formula, system, method, shortest adsorbate-to-substrate N–Ru bond distance [Å], d(N–H) in the adsorbate [Å], d_N–N of the adsorbed species [Å]
NH2NH on Ru(0001) in the presence of preadsorbed EtCp (1.3 ligands/nm²), 1.59 nm² cell, rev-vdW-DF2, 2.11, 1.03, 1.45